ZrGeTe (space group P4/nmm); PBEsol; bulk elastic modulus: 100 GPa
ZrTiNi2Ge4 (space group P4mm); MACE-MPA-0 (machine-learned potential); bulk elastic modulus: 118 GPa
HfSn₂GeO₈ (space group Cmmm, No. 65); PBEsol; bulk elastic modulus: 207 GPa
Y₄O₄I₃Br (space group Cm, No. 8); rVV10; bulk elastic modulus: 34 GPa
CaMoSe4 (space group I41/a); PBEsol; bulk elastic modulus: 37 GPa
Sn₃P₄ (space group P4̄3m, No. 215); MACE-MPA-0 (machine-learned potential); bulk elastic modulus: 41 GPa
ScGaF₆ (space group Fm3̄m, No. 225); PBEsol; bulk elastic modulus: 107 GPa
MnPdNi₂ (space group P4/mmm, No. 123); HSE06 (remark: doubtful: it relaxed to a cell whose proportions differ from the given one's by over 8%); bulk elastic modulus: 128 GPa
BeSnPAs (space group I212121); PET-OMAD-S (machine-learned potential); bulk elastic modulus: 68 GPa
Zn₂Cd₂SSe₂Te (space group Cm, No. 8); PBEsol; bulk elastic modulus: 56 GPa
silver indium telluride (AgInTe₂) (space group P4̄m2, No. 115); PBEsol; bulk elastic modulus: 45 GPa; vs experiment: AgInTe2 (chalcopyrite, I-42d): bulk modulus 29.6 GPa
LuScGa₄S₈ (space group C2/m, No. 12); PET-MAD-S 1.6 (machine-learned potential); bulk elastic modulus: 71 GPa
Zr₂CuAs₄ (space group P4̄m2, No. 115); HSE06; bulk elastic modulus: 113 GPa
In₄AlSb₃As₂ (space group Imm2, No. 44); PBEsol; bulk elastic modulus: 49 GPa
CaMg2NAs (space group P4/mmm); PET-OMAD-S (machine-learned potential); bulk elastic modulus: 82 GPa
TaSbO₅ (space group P4/n, No. 85); SevenNet-0 (machine-learned potential); bulk elastic modulus: 58 GPa